Simulation summary

Compound & Symmetry & Functional & Remark & Maximum imaginary frequency in the phonon spectrum (given as negative) [cm⁻¹] & Upper limit of the phonon spectrum [cm⁻¹] \\
\hline
orthorhombic C₆H₆O₆U & #58 & r2SCAN+rVV10 & has imaginary modes & -88 & 3258 \\